formula  space group  case  functional  remark  result
Si(111), with one H on each top Si atom, then modified (added HCl: 2.6 per nm²)  -  recoil ejection of SiCl3 from the surface, kick along the outward normal to the group SiCl3 as a whole, which has 1 Si-Si bond to the surface and whose Si lies 0.82 Å below the highest atom, 1.15 nm² cell at 0 K, one trajectory after a recoil of 4.052 eV  r2SCAN molecular dynamics  -  z(22.79 fs) − z(0) for SiCl3 0.53 Å; z(46.99 fs) − z(0) for SiCl3 1.02 Å; z(77.79 fs) − z(0) for SiCl3 1.52 Å; z(123.99 fs) − z(0) for SiCl3 2.01 Å
clean amorphous HfO2 surface  -  top Hf atom (originally bonded to 5 O) carrying 3 tfac (the surface has 3 H on its O atoms; tfac = trifluoroacetylacetonate), 1.19 nm^2 surface supercell  r2SCAN+rVV10  a state may be metastable; crowded by its periodic images; one patch of a glass that a learned potential made  QTAIM charge of the Hf atom 2.75 e; total net charge on the ligands (Bader) -2.23 e; displacement of the Hf atom away from the surface 2.36 Å; smallest bond length linking the hafnium atom to the surface 1.97 Å; number of surface bonds retained by the Hf atom 2
hydroxylated monoclinic ZrO2(-111) facet bearing 4.5 bridging OH groups per square nanometer  -  reaction O-H* + MoOCl4 → O-MoOCl3* + HCl, surface cell area 1.33 nm², p = 10 Pa  transition-state theory on rev-vdW-DF2//r2SCAN+rVV10  this method missed its lab check on sticking probabilities; a lower path may exist; includes a rearrangement of the surface; the adsorbed product is no minimum  log10(net TOF / s⁻¹) at 150 °C, without competing reactions 4.2; log10(net TOF / s⁻¹) at 250 °C, without competing reactions 4.2; log10(net TOF / s⁻¹) at 350 °C, without competing reactions 4.1; log10(net TOF / s⁻¹) at 450 °C, without competing reactions 4.1
gas-phase dissociative ionization e⁻ + B(NMe2) → B + NMe2⁺ + 2 e⁻  -  -  PBE0-D3(BJ)//ωB97X-D3(BJ)  not checked against measurements; a ground state's spin is unsure; the ion is taken intact, though it has a lower isomer  thermochemical threshold Eth(0 K) 13.79 eV
splitting of adsorbed RhF into rhodium and fluorine adatoms on the (111) face of rhodium already covered with 23.8 boron atoms per square nanometer  -  cell cross-section 1.01 nm^2  harmonic transition-state theory on rev-vdW-DF2  this method missed its lab check on clean surfaces' barriers; the surface itself rearranges; the layer rearranges into a lower form than its reference; an adsorbed state may be short-lived; the layer has a lower arrangement that the search missed; the saddle has no imaginary mode on a rigid slab; counts from the reactant's rearranged layer  log₁₀(k_−1/s⁻¹), reverse step, per site with θ = 1 for each reacting adsorbate, T = 300 °C -1.4
GaAs  F-43m  under a constant hydrostatic pressure of 4 GPa, in tension along [100], other stresses relaxed, stress and strain counted from the hydrostatic state  r²SCAN  -  enthalpy change ΔH at a tensile strain of 1% 0.6 meV per atom; enthalpy change ΔH at a tensile strain of 2.5% 3.9 meV per atom; enthalpy change ΔH at a tensile strain of 5% 15.7 meV per atom; enthalpy change ΔH at a tensile strain of 7.5% 35.9 meV per atom; enthalpy change ΔH at a tensile strain of 10% 64.2 meV per atom; enthalpy change ΔH at a tensile strain of 12.5% 100.6 meV per atom
amorphous SiO2 surface at a coverage of 4.1 OH per nm²  -  reacted SiCl2 (inserted into a surface Si-O bond), coverage 0.69 × 10¹⁴ cm⁻²  r2SCAN on r2SCAN+rVV10 geometries  one small patch, and a learned potential made the glass; the surface is metastable, as it has a lower form; other products may be lower  change in vacuum level on adsorption (after minus before) -0.02 eV
V_O defect in amorphous In-Ga oxide, In/Ga = 1/1  -  structure 7, 180 atoms per cell  DD-PBE0 + transition-state theory with r2SCAN prefactors  a learned potential made the glass; not checked against measurements; corrected for the glass's own relaxation  log₁₀ Dq (cm² s⁻¹), q = +2, at 100 °C -20.2; log₁₀ Dq (cm² s⁻¹), q = +2, at 200 °C -16.6; log₁₀ Dq (cm² s⁻¹), q = +2, at 300 °C -14.2; log₁₀ Dq (cm² s⁻¹), q = +2, at 400 °C -12.6
Si0.5Ge0.5(100)(2×1) with one H per dimer atom  -  etch step (*Si)2(*SiH)GeH + HCl(g) → (*Si)(*SiH)GeHCl + *SiH (HCl breaking the Ge-Si back bond), initial Ge site coordination: 1 H at 1.54 Å + 3 Si at 2.40/2.41/2.44 Å, A_cell = 1.22 nm²  transition-state theory on RPBE//r2SCAN+rVV10  r2SCAN+rVV10 missed its lab check on barriers; a lower path may exist; one random arrangement of the alloy; other bonds change too  log10 of the reaction rate per free site (s⁻¹) from the gas at 1 Torr and 25 °C -29.9; log10 of the reaction rate per free site (s⁻¹) from the gas at 1 Torr and 250 °C -15.8; log10 of the reaction rate per free site (s⁻¹) from the gas at 1 Torr and 600 °C -8.2
gas-phase reaction Si(SiMe3)Cl3 → SiCl3 + SiMe3  -  -  a collision-limit estimate on ωB97M(2)//PBE0-D3(BJ)  not checked against measurements  log10 of an upper bound on the high-pressure rate constant in s⁻¹ at 200 °C -19.3; log10 of an upper bound on the high-pressure rate constant in s⁻¹ at 300 °C -12.5; log10 of an upper bound on the high-pressure rate constant in s⁻¹ at 400 °C -7.7
low-density a-InGaZnO4 model with ρ = 5.53 g·cm⁻³  -  O atom (neighbours Ga at 1.80 Å (which has 4 O), Zn at 1.91 Å (4 O), Zn at 2.01 Å (4 O), Zn at 2.33 Å (4 O); 2.69 Å from the defect) at interstitial H (charge -1; as H on metal; nearest metals Zn at 1.7 Å, Zn at 1.9 Å, Zn at 2.1 Å, Ga at 2.7 Å and Zn at 2.7 Å)  r2SCAN ΔSCF  not checked against measurements; a learned potential made the glass; usually not the lowest form at this charge; without the cell's charged background, about 0.2 eV higher per unit of positive charge  core-electron binding energy shift ΔCEBE of O 1s from the O mean in the defect-free film -0.39 eV
amorphous In-Ga-Zn oxide (In:Ga:Zn = 2:1:1)  -  Ga atom (bonded to 4 O; 3.86 Å from the defect) at an O vacancy holding one H (charge -1; as H on metal; the missing O was bonded to 3 In and 1 Zn; nearest metals Zn at 1.9 Å, In at 2.2 Å, In at 2.2 Å, In at 2.8 Å and Zn at 3.5 Å)  HSE06 on r2SCAN geometries  such values missed their lab check; a learned potential made the glass; it may ionize in a larger cell; metals trap two of the electrons, and in HSE06 such forms are almost never as stable as charge +1  ⁷¹Ga quadrupole coupling C_Q (eQV_zz/h) 12.8 MHz